{"formula": "free-standing wz-AlN(10-10) (bulk space group P6_3mc, thickness of 6 cation layers)", "case": "2 by 1 cell, each surface having taken up 1 H2O for every 31 Å²", "xc": "r²SCAN+rVV10", "remark": "not checked against measurements", "avg. bond length of surface N (CN = 3) [Å]": 1.82, "average Bader charge of surface N_3c [e]": -2.34, "avg. bond length of surface N (CN = 4) [Å]": 1.91, "average Bader charge of surface N_4c [e]": -2.40, "mean d(M–NH2) for surface NH2 bonded to 2 cations [Å]": 2.05, "average net charge from Bader analysis of surface NH2 attached to 2 metal centers [e]": -0.81}
{"formula": "a free-standing (111) film of 5 cation layers cut from polar orthorhombic (Pca21) ZrO2", "case": "polar axis c, with 1 × (3 O replaced by 2 N) on each face per 46 Å² cell", "xc": "r²SCAN+rVV10", "remark": "not checked against measurements; it may have no barrier to the lower form; only metastable", "mean cation–N bond length for 3-coordinate N on the positively polarized surface [Å]": 2.12, "mean Bader partial charge on nitrogen atoms bridging 3 cations at the face toward which the polarization points [e]": -1.64, "mean cation–N bond length for 4-coordinate N on the positively polarized surface [Å]": 2.17, "mean Bader partial charge on nitrogen atoms bridging 4 cations at the face toward which the polarization points [e]": -1.69, "mean cation–O bond length for 2-coordinate O on the positively polarized surface [Å]": 2.02, "mean Bader partial charge on oxygen atoms bridging 2 cations at the face toward which the polarization points [e]": -1.31}